Formula  Symmetry  Method  Remark  E_f [eV per atom]
tetragonal V2Pd3  #139  revTPSS  doubtful: it includes the strain energy of another functional's geometry  -0.23